Q: What does r²SCAN ΔSCF give for a hydroxyl's O at interstitial H (charge +1) in Ga-Zn-O in the amorphous phase (Ga:Zn at. ratio 5:1) (remark: a learned potential made the glass; some sites include a lasting rearrangement of the glass)?
A: The O 1s binding energy shift scatter (1σ, 33 sites) is 0.42 eV.

Q: What does r²SCAN ΔSCF give for the O atom (of those within 4 Å) whose 1s level changes most at interstitial H (charge -1) in amorphous In-Ga-Zn-O (In:Ga:Zn = 10:1:1) (remark: not checked against measurements; a learned potential made the glass; some sites aren't minima in HSE06; some sites include a lasting rearrangement of the glass; most sites probably have a lower form)?
A: The O 1s binding energy shift scatter (1σ, 28 sites) is 0.42 eV.

Q: What does LAK ΔSCF on r²SCAN geometries give for a hydroxyl's O at an O vacancy holding two H (charge +2) in amorphous In-Ga-Zn-O (In:Ga:Zn = 1:1:4) (remark: a learned potential made the glass; some sites aren't minima in HSE06)?
A: The O 1s binding energy shift scatter (1σ, 6 sites) is 0.46 eV.

Task: estimate the r²SCAN ΔSCF result for the O atom (of those within 4 Å) whose 1s level changes most at interstitial H (charge -1) in amorphous In-Zn oxide (In:Zn = 1:5) (remark: not checked against measurements; a learned potential made the glass; some sites aren't minima in HSE06; some sites include a lasting rearrangement of the glass; most sites probably have a lower form).
Answer: O 1s binding energy shift scatter (1σ, 24 sites) 0.37 eV